Computed values

a Zn adatom on Cu(110) was studied in PBEsol (remark: the same calculation in r2SCAN+rVV10 missed its lab check on barriers), where its hopping diffusion barrier in the easiest direction equals 0.260 eV, its hopping diffusion barrier in the second easiest direction equals 0.787 eV and its barrier for exchange with a surface atom equals 0.318 eV.
Within r²SCAN, tantalum at an interstitial site in zircon-type hafnium orthosilicate (remark: the spin is unsure; a lower state may be missing) is found to have a unpaired electrons (charge +5) of 0.0, a unpaired electrons (charge +4) of 1, a unpaired electrons (charge +2) of 1, a unpaired electrons (charge 0) of 1, a unpaired electrons (charge -1) of 0.0 and a unpaired electrons (charge -2) of 1.
the dissociation of adsorbed Co(CH2CHCH2)(CO)3 into adsorbed Co(CH2CHCH)(CO)3 and H on Co/Si-terminated CoSi(100) with 6.4 preadsorbed Cl atoms per nm² (cell cross-section 1.56 nm^2) was studied in harmonic transition-state theory on r2SCAN+rVV10//rev-vdW-DF2 (remark: the same calculation in rev-vdW-DF2 missed its lab check on clean surfaces' barriers; the barrier may be too high, as the path starts above the reactants' lowest state; the surface itself rearranges; the layer rearranges into a higher form than its reference, and a lower one may exist; any barrier to entering the layer is left out; the slab's lower magnetic state isn't used; may be too fast, as any rise to the separated fragments isn't counted), where its log10 of the reaction probability per collision from the gas (300 °C, if the layer doesn't block it) equals -5.7.
Within r2SCAN+rVV10//rev-vdW-DF2, Rh(CH2CHCH2)(CO)2 adsorbed on (110)-oriented RhAl with Al/Rh termination after predeposition of 15.8 Rh atoms/nm² (cell cross-section 1.01 nm^2) (remark: the same calculation in rev-vdW-DF2 missed its lab check on clean surfaces; it may split as it lands) is found to have an adsorption energy (negative if bound) of -4.23 eV and a change in adsorption energy from the clean surface (positive if weaker) of -0.90 eV.